compound	symmetry	functional	result
CaMgGeO₄	Pnma, orthorhombic	r2SCAN	C44 56.4 GPa; C55 57.1 GPa; C66 46.2 GPa
ScNiSb2	P4/nmm	r2SCAN	unscreened Drude plasma frequency ħω_p 4.43 eV; unscreened plasma energy (minimum over polarisation directions) 2.92 eV; lowest bulk plasmon energy 16.12 eV; −Re(ε)/Im(ε) at a wavelength of 633 nm 0.23; solar absorptivity of the opaque material 37 %; visible transmittance T_vis at a film thickness of 10 nm 25 %
Ca₃Ni₆Ge₂	Im3̄m, cubic	r2SCAN	magnitude of CQ(Ni) 12.3 MHz; position of the highest-frequency peak in the nickel NQR spectrum 6.16 MHz; germanium electric field gradient (Vzz) 7.37 ×10²¹ V/m²; EFG asymmetry (Ge) 0.00; magnitude of CQ(Ge) 34.9 MHz; position of the highest-frequency peak in the germanium NQR spectrum 5.82 MHz
Cs₂PdBi₂	Cmcm, orthorhombic	r²SCAN+rVV10	shortest Pd–Bi distance 2.75 Å; shortest Cs–Pd distance 3.41 Å; shortest Cs–Bi distance 3.88 Å